Calculated properties

1. Hf2TiSe6 (space group C2/m), neutral Ti-on-Hf antisite, 27-atom cell, from the pure elements: optB88-vdW (remark: doubtful: it includes the strain energy of another functional's geometry) defect formation energy 0.77 eV
2. Al4As3Sb (space group Cm): PBE volume 25.1 Å³ per atom